DFT results

Within DFT-HSE06, a F<sub>i</sub> center in α-gallia is found to have a nearest-neighbour distance d<sub>NN</sub> of F (neighbour: Ga), charge +3 of 1.89 angstrom, a nearest-neighbour distance d<sub>NN</sub> of F (neighbour: Ga), charge +1 of 1.90 angstrom and a nearest-neighbour distance d<sub>NN</sub> of F (neighbour: Ga), charge -1 of 1.88 angstrom.
Within DFT-HSE06, F on N's site in wurtzite GaN (space group P63mc) is found to have a nearest-neighbour distance d<sub>NN</sub> of F (neighbour: Ga), charge +2 of 2.18 angstrom, an off-center distance of the F dopant, charge state +2 of 0.02 angstrom, a nearest-neighbour distance d<sub>NN</sub> of F (neighbour: Ga), charge 0 of 1.93 angstrom and an off-center distance of the F dopant, charge state 0 of 1.12 angstrom.
Within DD-RSH-CAM, a F<sub>P</sub> center in zinc-blende gallium(III) phosphide is found to have a nearest-neighbour distance d<sub>NN</sub> of F (neighbour: Ga), charge +2 of 2.04 angstrom, an off-center distance of the F dopant, charge state +2 of 0.64 angstrom, a nearest-neighbour distance d<sub>NN</sub> of F (neighbour: Ga), charge 0 of 2.00 angstrom and an off-center distance of the F dopant, charge state 0 of 1.08 angstrom.